Calculated properties

[r²SCAN] cubic Al [Fm-3m, No. 225], unsupported (110) film with a thickness of 2.96 nm, made, 21 ML thick (remark: this method missed its lab check on elements' work functions): work function = 4.09 eV